First-principles data

According to HSE06 on r2SCAN geometries, an O atom (bonded to 1 Ga and 2 Zn at 1.81 to 1.95 Å) (the higher in coupling of 2 such) in amorphous oxide of Ga and Zn in the atomic ratio 1:2 (quenched structure 1, no defects) (remark: such values missed their lab check; a learned potential made the glass) has a quadrupole coupling C_Q of ¹⁷O of 4.88 MHz. At the r2SCAN+rVV10 level, a single ruthenium adatom on the (110) surface of tungsten whose outermost layer is 25 at.% ruthenium (remark: the added element's arrangement is assumed) shows a distance to the nearest W atom (at its lowest site) of 2.36 Å, a height above the clean surface's outermost atom (at its lowest site) of 1.78 Å, a Bader charge (at its lowest site) of -0.55 e and a magnitude of its Hirshfeld spin moment (at its lowest site) of 0.00 μB. According to RPBE//rev-vdW-DF2, the reaction Ta((CH3)3CNH)(NH)* → Ta((CH3)3CNH2)N* on N-terminated ε-TaN(10-11) (remark: this method puts whole depositions too far uphill) has a reaction energy (each species adsorbed separately) of 0.23 eV. At the transition-state theory on r2SCAN on r2SCAN+rVV10 geometries level, one H2 molecule in a-Si:H with 10 at.% H (H12Si108 model) (remark: not checked against measurements; a learned potential made the glass; for the intact gas, which may also react with the glass; uncertain by an order of magnitude or more; a real film may be far more permeable; in some cells the gas only turns or shifts at the saddle, or the barrier is only a lower bound for its path) shows a log10 of the permeability in mol/(m s Pa) (dilute gas, 25 °C, median over 5 cells) of -39.2, a log10 of the permeability in mol/(m s Pa) (dilute gas, 200 °C, median over 5 cells) of -29.5 and a log10 of the permeability in mol/(m s Pa) (dilute gas, 400 °C, median over 5 cells) of -24.5.